crystal	space group	system	functional	remark	surface energy [J/m²]
Ti2VMo2	R-3m	(0001) facet, 4.5 Å thick layer	HSE	doubtful: it includes the strain energy of another functional's geometry	2.3
Y2Ge3N4O3	P-421m	(100) surface, 7.8 Å film	GGA-PBEsol	-	1.9